DFT results

NaSr6Mg23 [Fm-3m] by r²SCAN → modulus of rigidity 18 GPa, Young's modulus of elasticity 45 GPa
Ba₃MgGeN₄ [Pnna] by r²SCAN → magnetization M 0.00 μ_B/atom
ScHf3N4 [R-3m] by isotropic Eliashberg theory in r2SCAN → superconducting Tc within the isotropic approximation to Eliashberg theory 8.4 K
Rb₂Hg₇S₈ [P-3m1] by r2SCAN+rVV10 → mass density 6.83 g/cm³, energy relative to the most stable decomposition products 63 meV per atom, cohesive energy Ec 2.28 eV per atom
CsSb₂O₆ [Fd-3m] by r2SCAN+rVV10 → modulus of rigidity 67 GPa, Young's modulus of elasticity 169 GPa
Al₄GeSiAs₄ [R3m], temperature: 300 by Boltzmann equation in the hybrid HSE06 → orientationally averaged κph at room temperature from the BTE with HSE06 force constants 74.60 W/(m·K), smallest principal value of the HSE06 BTE lattice thermal conductivity tensor at room temperature 59.08 W/(m·K), ratio of maximum to minimum directional lattice thermal conductivity at room temperature from the Boltzmann transport equation with HSE06 1.39, HSE06-BTE average phonon linewidth normalized by frequency at room temperature 0.23 %
Sc₄SbTe₃ (100) surface [I4/mmm] by r2SCAN+rVV10 → surface energy γ 0.61 J/m2
SbBO4 [I41/amd] by HSE → calculated direct band gap 3.56 eV, calculated band-gap energy (incl. SOC) 3.53 eV
V₅Ge₃ [I4/mcm] by r²SCAN → bulk modulus 143 GPa
CdAs2Cl2 [R-3m] by r2SCAN+D4 → volume 25.6 Å^3/atom
Be₆Si₄CO₁₂ [I-43m] by HSE → calculated direct band gap 7.54 eV
Sr₂VMoO₆ [P4/mmm] by r²SCAN → minimum plasma frequency over polarization directions 0.46 eV, second-largest principal plasma energy ħω_p as a fraction of the largest 1, integrated solar absorptance A_sol of an optically flat surface 52 %, luminous transmittance in daylight (10 nm film) 81 %, Q_LSP (−ε′/ε″) at 633 nm 0.07, optical reflectance for 633 nm light 50 %
Gd₃LuGe₄O₁₄ [R-3m] by HSE06, on the structure from r2SCAN, of the electrons alone, at long wavelengths → birefringence Δn 0.000, refractive index (RI) 2.005
MoO(OH) [R3m] by HSE06, on the structure from r2SCAN+U → electronic part of the relative permittivity (εel) 4.27
YSc₆Se₈ [Fm-3m], wavelength: 633, thickness: 10 by GGA-PBEsol → ⟨σ_abs⟩/V over the 400–700 nm band for a small sphere in H₂O 12.5 μm² per μm³, ⟨σ_abs⟩/V over the 700–1350 nm band for a small sphere in H₂O 23.7 μm² per μm³, ⟨ε2^inter⟩ (λ = 800–2500 nm) 5.0
Hg₃SnTe₂F₆ [P-3m1] by HSE06+D3 → volume 21.4 Å^3/atom